{"compound": "gas-phase reaction Ni(CO)3(NMe3) → Ni(CO)2(NMe3) + CO", "method": "PBE0-D3(BJ)", "remark": "this method missed its lab check", "bond dissociation enthalpy at 298 K [kJ mol⁻¹]": 114.0, "molar reaction entropy Δ_rS_m at 298 K and 1 bar [J/(mol K)]": 171}
{"compound": "the gas-phase reaction W(CO)5(NH3) → W(CO)5 + NH3", "method": "ωB97M-V//PBE0-D3(BJ)", "remark": "this method missed its lab check", "bond dissociation enthalpy at 298 K [kJ mol⁻¹]": 134.4, "reaction Gibbs free energy at 298 K and 1 bar [kJ mol⁻¹]": 92, "reaction Gibbs free energy at 500 K and 1 bar [kJ mol⁻¹]": 62, "reaction Gibbs free energy at 700 K and 1 bar [kJ mol⁻¹]": 32}
{"compound": "gas-phase reaction In(SiMe3)3 → In(SiMe3)2 + SiMe3", "method": "ωB97M-V//PBE0-D3(BJ)", "remark": "not checked against measurements", "bond dissociation enthalpy at 298 K [kJ mol⁻¹]": 259.1, "reaction Gibbs free energy at 298 K and 1 bar [kJ mol⁻¹]": 205, "reaction Gibbs free energy at 500 K and 1 bar [kJ mol⁻¹]": 165, "reaction Gibbs free energy at 700 K and 1 bar [kJ mol⁻¹]": 127}
{"compound": "gas-phase reaction LaCp2(SiMe3) → LaCp2 + SiMe3", "method": "ωB97M(2)//PBE0-D3(BJ)", "remark": "not checked against measurements", "bond dissociation enthalpy at 298 K [kJ mol⁻¹]": 228.9}
{"compound": "gas-phase reaction SEt2 → SEt + Et", "method": "PBE0-D3(BJ)", "remark": "not checked against measurements", "bond dissociation enthalpy at 298 K [kJ mol⁻¹]": 293.0, "molar reaction entropy Δ_rS_m at 298 K and 1 bar [J/(mol K)]": 195}
{"compound": "gas-phase reaction PbEt4 → PbEt3 + Et", "method": "ωB97M-V//PBE0-D3(BJ)", "bond dissociation enthalpy at 298 K [kJ mol⁻¹]": 217.3, "reaction Gibbs free energy at 298 K and 1 bar [kJ mol⁻¹]": 164, "reaction Gibbs free energy at 500 K and 1 bar [kJ mol⁻¹]": 126, "reaction Gibbs free energy at 700 K and 1 bar [kJ mol⁻¹]": 87}
{"compound": "gas-phase reaction SiCl2(C2H4) → SiCl2 + C2H4", "method": "CCSD(T)//PBE0-D3(BJ)", "remark": "not checked against measurements", "bond dissociation enthalpy at 298 K [kJ mol⁻¹]": 93.2}
{"compound": "the gas-phase reaction Mo(NtBu)2H2 → Mo(NtBu)2H + H", "method": "r2SCAN-D4//PBE0-D3(BJ)", "remark": "not checked against measurements", "bond dissociation enthalpy at 298 K [kJ mol⁻¹]": 300.0}
{"compound": "gas-phase reaction GeMeCl3 → GeMeCl2 + Cl", "method": "r2SCAN-D4//PBE0-D3(BJ)", "bond dissociation enthalpy at 298 K [kJ mol⁻¹]": 384.4}
{"compound": "gas-phase reaction HfCpBr3 → HfCpBr2 + Br", "method": "PBE0-D3(BJ)", "remark": "not checked against measurements", "bond dissociation enthalpy at 298 K [kJ mol⁻¹]": 414.7, "molar reaction entropy Δ_rS_m at 298 K and 1 bar [J/(mol K)]": 137}
{"compound": "gas-phase reaction TaF4(OSiMe3) → TaF4 + OSiMe3", "method": "r2SCAN-D4//PBE0-D3(BJ)", "remark": "not checked against measurements", "bond dissociation enthalpy at 298 K [kJ mol⁻¹]": 509.6}
{"compound": "gas-phase reaction SiHMe3 → SiHMe2 + Me", "method": "CCSD(T)//PBE0-D3(BJ)", "bond dissociation enthalpy at 298 K [kJ mol⁻¹]": 379.6}
{"compound": "gas-phase reaction BH2(OMe) → BH2 + OMe", "method": "ωB97M(2)//PBE0-D3(BJ)", "remark": "not checked against measurements", "bond dissociation enthalpy at 298 K [kJ mol⁻¹]": 589.1}
{"compound": "gas-phase reaction NHCl2 → NHCl + Cl", "method": "PBE0-D3(BJ)", "remark": "not checked against measurements", "bond dissociation enthalpy at 298 K [kJ mol⁻¹]": 193.9, "molar reaction entropy Δ_rS_m at 298 K and 1 bar [J/(mol K)]": 131}
{"compound": "gas-phase reaction Zr(SiMe3)(NMe2)3 → Zr(NMe2)3 + SiMe3", "method": "r2SCAN-D4//PBE0-D3(BJ)", "remark": "not checked against measurements", "bond dissociation enthalpy at 298 K [kJ mol⁻¹]": 241.4}
{"compound": "gas-phase reaction Ti(NMe2)4(SMe2) → Ti(NMe2)4 + Me2S", "method": "CCSD(T)//PBE0-D3(BJ)", "remark": "not checked against measurements; a ligand is only loosely held", "bond dissociation enthalpy at 298 K [kJ mol⁻¹]": 19.2}
{"compound": "the gas-phase reaction AlMe3(SMe2) → AlMe3 + Me2S", "method": "ωB97M-V//PBE0-D3(BJ)", "remark": "this method missed its lab check", "bond dissociation enthalpy at 298 K [kJ mol⁻¹]": 70.3, "reaction Gibbs free energy at 298 K and 1 bar [kJ mol⁻¹]": 24, "reaction Gibbs free energy at 500 K and 1 bar [kJ mol⁻¹]": -7, "reaction Gibbs free energy at 700 K and 1 bar [kJ mol⁻¹]": -37}
{"compound": "the gas-phase reaction TiBr2 → TiBr + Br", "method": "r2SCAN-D4//PBE0-D3(BJ)", "bond dissociation enthalpy at 298 K [kJ mol⁻¹]": 417.8}
{"compound": "gas-phase reaction MgCp2(NH2Me) → MgCp2 + MeNH2", "method": "ωB97M-V//PBE0-D3(BJ)", "remark": "not checked against measurements", "bond dissociation enthalpy at 298 K [kJ mol⁻¹]": 45.5, "reaction Gibbs free energy at 298 K and 1 bar [kJ mol⁻¹]": 4, "reaction Gibbs free energy at 500 K and 1 bar [kJ mol⁻¹]": -25, "reaction Gibbs free energy at 700 K and 1 bar [kJ mol⁻¹]": -55}
{"compound": "gas-phase reaction ScHCl2 → ScCl2 + H", "method": "ωB97M(2)//PBE0-D3(BJ)", "remark": "not checked against measurements", "bond dissociation enthalpy at 298 K [kJ mol⁻¹]": 286.0}
{"compound": "gas-phase reaction AlMe2Cl(PH3) → AlMe2Cl + PH3", "method": "ωB97M(2)//PBE0-D3(BJ)", "remark": "this method missed its lab check", "bond dissociation enthalpy at 298 K [kJ mol⁻¹]": 46.3}
{"compound": "gas-phase reaction GeH3Br → GeH3 + Br", "method": "CCSD(T)//PBE0-D3(BJ)", "bond dissociation enthalpy at 298 K [kJ mol⁻¹]": 340.5}
{"compound": "gas-phase reaction Fe(CO)4(PF3) → Fe(CO)4 + PF3", "method": "ωB97M-V//PBE0-D3(BJ)", "remark": "this method missed its lab check; unsure, as CCSD(T) disagrees; a ground state's spin is unsure", "bond dissociation enthalpy at 298 K [kJ mol⁻¹]": 139.2, "reaction Gibbs free energy at 298 K and 1 bar [kJ mol⁻¹]": 83, "reaction Gibbs free energy at 500 K and 1 bar [kJ mol⁻¹]": 43, "reaction Gibbs free energy at 700 K and 1 bar [kJ mol⁻¹]": 3}
{"compound": "gas-phase reaction Li(MeCp) → Li + MeCp", "method": "ωB97M(2)//PBE0-D3(BJ)", "remark": "not checked against measurements", "bond dissociation enthalpy at 298 K [kJ mol⁻¹]": 343.8}
{"compound": "the gas-phase reaction CrO2F2 → CrO2F + F", "method": "PBE0-D3(BJ)", "bond dissociation enthalpy at 298 K [kJ mol⁻¹]": 402.8, "molar reaction entropy Δ_rS_m at 298 K and 1 bar [J/(mol K)]": 160}
{"compound": "gas-phase reaction Pt(hfac)2 → Pt(hfac) + hfac", "system": "hfac: hexafluoroacetylacetonato", "method": "ωB97M-V//PBE0-D3(BJ)", "remark": "not checked against measurements", "bond dissociation enthalpy at 298 K [kJ mol⁻¹]": 460.6, "reaction Gibbs free energy at 298 K and 1 bar [kJ mol⁻¹]": 384, "reaction Gibbs free energy at 500 K and 1 bar [kJ mol⁻¹]": 331, "reaction Gibbs free energy at 700 K and 1 bar [kJ mol⁻¹]": 278}
{"compound": "gas-phase reaction Sb(OMe)3 → Sb(OMe)2 + OMe", "method": "ωB97M(2)//PBE0-D3(BJ)", "remark": "not checked against measurements", "bond dissociation enthalpy at 298 K [kJ mol⁻¹]": 323.6}
{"compound": "gas-phase reaction NbI → Nb + I", "method": "PBE0-D3(BJ)", "remark": "not checked against measurements; spin-orbit coupling is treated only roughly", "bond dissociation enthalpy at 298 K [kJ mol⁻¹]": 298.1, "molar reaction entropy Δ_rS_m at 298 K and 1 bar [J/(mol K)]": 90}
{"compound": "gas-phase reaction PtCl2(cod) → PtCl2 + cod", "system": "cod: 1,5-cyclooctadiene", "method": "ωB97M-V//PBE0-D3(BJ)", "remark": "not checked against measurements; spin-orbit coupling is treated only roughly", "bond dissociation enthalpy at 298 K [kJ mol⁻¹]": 304.9, "reaction Gibbs free energy at 298 K and 1 bar [kJ mol⁻¹]": 247, "reaction Gibbs free energy at 500 K and 1 bar [kJ mol⁻¹]": 209, "reaction Gibbs free energy at 700 K and 1 bar [kJ mol⁻¹]": 171}
{"compound": "gas-phase reaction TiCp2(OiPr)2 → TiCp2(OiPr) + OiPr", "method": "ωB97M(2)//PBE0-D3(BJ)", "remark": "not checked against measurements", "bond dissociation enthalpy at 298 K [kJ mol⁻¹]": 298.7}
{"compound": "gas-phase reaction Ti(NMe2)3(OMe) → Ti(NMe2)2(OMe) + NMe2", "method": "PBE0-D3(BJ)", "remark": "not checked against measurements", "bond dissociation enthalpy at 298 K [kJ mol⁻¹]": 305.9, "molar reaction entropy Δ_rS_m at 298 K and 1 bar [J/(mol K)]": 193}
{"compound": "gas-phase reaction Ru(chd)(CO)3 → Ru(CO)3 + chd", "system": "chd: 1,3-cyclohexadiene", "method": "ωB97M(2)//PBE0-D3(BJ)", "remark": "not checked against measurements", "bond dissociation enthalpy at 298 K [kJ mol⁻¹]": 304.5}